Simulation summary

| Formula | System | Theory | Remark | net growth per cycle (GPC) of Ir at 300 °C [atoms/nm²] | net growth per cycle (GPC) of Ir at 400 °C [atoms/nm²] |
|---|---|---|---|---|---|
| thermal ALD of iridium from cyclopentadienylbis(ethylene)iridium(I) and HCOOH on Ir(100) | doses: 10 Pa for 2 s then 100 Pa for 10 s, with 5 s purges | a mean-field microkinetic model on optB88-vdW//rev-vdW-DF2 (worse than guessing on published processes) | this model missed its lab check; the model has no sink for the precursor's carbon, so any that stays limits growth; self-limited growth, with solid C favoured | 0.80 | 1.4 |